DFT results

Q: What does HSE06 with 40% exact exchange give for HfIn4C4 in P-3m1, No. 164 (share: 40)?
A: The HSE06 band gap with 40% exact exchange is 0.17 eV.